Task: estimate the r2SCAN result for Zn_Ga at the perfect screw dislocation in As1 Ga1 in No. 216 (Burgers vector 1/2⟨110⟩, line along ⟨110⟩, core structure: glide set, reconstructed with a double period, one defect per 16.0 Å of line).
Answer: nearest-neighbor distance of Zn in bulk, q = -1 2.43 Å and Lowdin charge of Zn, bulk defect in charge state -1 1.26 e